Computed values

When the (11-20) facet of Hg2 Se1 Te4 Zn3 (space group R3m) (8.7 Å film) is calculated with N12, the calculated energy band gap is 1.15 eV.

When Bi4 O11 Ta2 (space group P-1) is calculated with GGA-PBEsol, the formation energy per atom is -2.00 eV atom⁻¹.

We ran MACE-MPA-0 (machine-learned potential) on a neutral missing Cu atom in Cu1 Hf4 Zn1 (space group P4/mcc) (24-atom cell, from the pure elements) and found that its E_form is 1.42 eV.

We ran HSE06 hybrid DFT on Br4 Cl2 Cs2 K1 Mo1 (space group I4/mmm) (remark: doubtful: the cell and its end members may not have kept one structure) and found that its E_mix (ref. Cs2KMoBr6 and Cs2KMoCl6, both Fm-3m) is 2.114 meV per atom.

We ran GGA-PBEsol on the (110) facet of Co1 Pt1 (space group I41/amd) (9.2 Å film) and found that its surface energy γ is 2.49 J m-2.

We ran r2SCAN meta-GGA on the (110) facet of As1 Bi1 Ca2 (space group P4/mmm) (7.5 Å film) and found that its workfunction is 3.86 eV.

When a neutral Si vacancy (8-fold site) in C49 TiSi2 (space group Cmcm) (30-atom cell, Ti-rich) is calculated with HSE06 hybrid DFT (remark: doubtful: it includes the strain energy of another functional's geometry), the E_form is 0.57 eV.

We ran MS-PBEl on Co1 Cu2 O5 Si1 (space group C2/m) and found that its density of states N(E) averaged over approximately EF ± 0.4 eV is 0.512 states/eV per atom, its spin polarization near the Fermi level is -22.26 % and its maximum local spin moment is 2.627 μ_B.

We ran GGA-PBEsol on X1-La2SiO5 and found that its formation energy per atom is -3.39 eV atom⁻¹.

We ran PET-OMat-S (machine-learned potential) on C1 N3 Nb4 Ru4 (space group I4mm) and found that its B0 is 277 GPa.

When the (110) facet of half-Heusler TiRhSb (6.4 Å film) is calculated with r2SCAN+D3(BJ)-ATM, the workfunction is 4.22 eV.

When Cd8Zn2S2Te5Se3 (space group C2) is calculated with GGA-PBEsol, the electron effective mass is 0.06 mₑ.

When A-site-ordered perovskite YMn3Al4O12 is calculated with PBEsol+SOC (remark: not the ground state), the maximum local spin moment is 3.645 μ_B and the magnitude of the largest atomic orbital magnetic moment is 0.023 μ_B.

When Ni3 V1 (space group Pmmn) is calculated with r2SCAN+rVV10, the formation energy per atom is -0.22 eV atom⁻¹.

When HfZrTi2O8 (space group P2) is calculated with r2SCAN meta-GGA, the mass density is 6.487 g/cm³, the mean nearest-neighbor separation is 1.927 Å, the lattice parameter along the a axis is 4.893 Å, the cell length b is 5.173 Å, the c is 5.030 Å and the conventional-cell β is 97.17 deg.

When Be3HgS4 (space group P-43m) is calculated with r2SCAN meta-GGA, the B0 is 86 GPa.